Computed values

HSE06 run on (0001) MgCoO3 surface (R-3), 18.0 Å thick film finished: calculated electronic band gap = 0.82 eV
HSE06 run on NbPt6In (P4/mmm), Sc substituting for Nb, 1 in 4 finished: mean density of states in a window of roughly ±0.4 eV centred on EF = 0.315 states/eV per atom